FePd2Pt2 (Cm, monoclinic) | LDA+SOC | electronic DOS in a window of about ±0.4 eV centered on the Fermi energy 1.187 states/eV per atom | maximum local spin moment 3.033 μB | maximum absolute m_orb over all atomic sites 0.060 μB
IrCo7 (Fm-3m, cubic) | GGA-PBEsol | lattice constant a 7.053 Å
In2Ga2Se3Te (Pm, monoclinic), ultrathin sheet, 1 monolayer | rVV10 (remark: doubtful) | VBM depth below vacuum 6.02 eV
Pd2B (Pnnm, orthorhombic), Li_Pd, 1/16 substitution | GGA-PBEsol | substitutional energy 0.53 eV
Ni6AuIn4Bi (P-6m2, hexagonal), Pb_In (site 2 of 3), 1/12 substitution | r²SCAN+SOC | electronic DOS in a window of about ±0.4 eV centered on the Fermi energy 0.522 states/eV per atom
Ti6CuAl2 (P-62m, hexagonal) | GGA-PBEsol | B_0 127 GPa
ZrP2O6F2, neutral V_P in a sheet, periodic cell with 33 atoms | HISS (remark: doubtful) | VBM depth below vacuum 8.35 eV
Hf2ZrTaS8 (P2/m, monoclinic), La_Hf (site 1 of 2), 1/4 substitution | r²SCAN+D3(BJ) | electronic DOS in a window of about ±0.4 eV centered on the Fermi energy 0.353 states/eV per atom
MgBe2P2 (P-3m1), (11-20) surface, 9.1 Å film | r²SCAN | E_surf 0.95 J/m2
ZnIn2SiO6 (R-3, rhombohedral) | PBEsol+SOC | calculated maximum gap around the Fermi energy 1.706 eV | calculated energy gap between occupied and unoccupied states 1.706 eV
ZrTi4Ir (C2/m, monoclinic), (100) face, film 12.1 angstroms in thickness | PET-OMat-S (machine-learned potential) | E_surf 2.07 J/m2
Rh2CuAl8 (C2/m, monoclinic), Si_Al (13-fold site), 1/24 substitution | LDA | electronic DOS in a window of about ±0.4 eV centered on the Fermi energy 0.276 states/eV per atom
TaRuRhGe, (100) slab, film thickness ~8 Å | r²SCAN | electronic DOS in a window of about ±0.2 eV centered on the Fermi energy 0.695 states/eV per atom
Gd2Au2Sn (P4/mbm, tetragonal), (100) face, film 3.9 angstroms in thickness | LDA+U | spin polarization near the Fermi level 14.22 % | maximum local spin moment 6.979 μB
Y2Ni4GeSb3 (C222, orthorhombic), Mn_Ni (site 2 of 3), 1/12 substitution | HSE | electronic DOS in a window of about ±0.4 eV centered on the Fermi energy 0.331 states/eV per atom | spin polarization near the Fermi level -0.82 % | total spin magnetic moment of the cell 4.617 μB | maximum local spin moment 4.217 μB
IrSb2 (P21/c, monoclinic), (001) face, film 9.1 angstroms in thickness | rMS-RPBEl | work function Φ 4.48 eV
Fe3Co3Ni2 (R-3m) | GGA-PBEsol | electronic DOS in a window of about ±0.4 eV centered on the Fermi energy 1.348 states/eV per atom | spin polarization near the Fermi level -26.28 % | maximum local spin moment 2.307 μB
Ag3Sn4 (C2/m, monoclinic), (001) face, film 11.1 angstroms in thickness | r²SCAN | work function Φ 4.19 eV
Co3Ni2Cu2 (R3m, rhombohedral) | LDA | electronic DOS in a window of about ±0.4 eV centered on the Fermi energy 1.066 states/eV per atom | spin polarization near the Fermi level -54.95 % | maximum local spin moment 1.568 μB
molybdenum(IV) telluride (MoTe2) (P-6m2, hexagonal), ultrathin sheet, 1 monolayer | LDA (remark: doubtful) | conduction-band effective mass 0.57 m_0
Fe2AgS3 (Cmce, orthorhombic), Cd_Ag, 1/4 substitution | PET-OMat-S (machine-learned potential) | substitutional energy -0.44 eV
Ti2Te2P (R-3m, rhombohedral) | LDA | electronic DOS in a window of about ±0.2 eV centered on the Fermi energy 0.461 states/eV per atom
Co3GaAlIn2 (C2/m, monoclinic) | SevenNet-l3i5 (machine-learned potential) | Hill-averaged shear modulus G_H 45.71 GPa | Young's modulus (Voigt–Reuss–Hill average) 123.0 GPa | frequency of the highest optical mode at Γ in the computed cell 310.2 cm^-1 | E_mix (ref. Co3GaAl3 and Co3GaIn3, both R-3m) 29.55 meV/atom | ν (Hill average) 0.346 | polycrystalline P-wave velocity 4.979 km s⁻¹
ordered Sr0.5Ca0.5Sn3 (R-3m, rhombohedral), (0001) face, film 10.9 angstroms in thickness | r²SCAN | work function Φ 3.24 eV
CdZn4S2Te3 (R3m, rhombohedral), (11-20) face, film 8.3 angstroms in thickness | LDA | VBM depth below vacuum 5.67 eV
CoIn (P6/mmm, hexagonal), Zn_In (site 2 of 2), 1/18 substitution | PBEsol+DMFT | highest long-lived on-site d-electron moment in the paramagnetic (PM) phase 0.686 μB | max. instantaneous d moment 1.504 μB
CsRb2LaF6 (C2/m, monoclinic), (010) face, film 7.0 angstroms in thickness | r²SCAN | EA 0.77 eV
WSi7C8 (Pm, monoclinic), Ge_C (site 2 of 8), 1/16 substitution | OFR2 (remark: doubtful: it includes the strain energy of another functional's geometry) | substitutional energy 3.81 eV
Ni4ZnAl (C2/m), (100) surface, 11.5 Å film | r²SCAN | average nearest-neighbor distance 2.422 Å | film thickness (nucleus to nucleus) 10.07 Å | minimum distance between any two atoms 2.369 Å
LaCoAl (Pbcm, orthorhombic), Pd_Co, 1/8 substitution | r²SCAN-L (remark: doubtful: it includes the strain energy of another functional's geometry) | substitutional energy -1.22 eV
ZrNb2C3 (Immm, orthorhombic), (010) face, film 6.8 angstroms in thickness | HSE (remark: doubtful) | work function Φ 3.30 eV
anosovite-type tritantalum pentanitride, Zr_Ta (site 2 of 2), 1/18 substitution | PET-MAD-S 1.6 (machine-learned potential) | substitutional energy -0.47 eV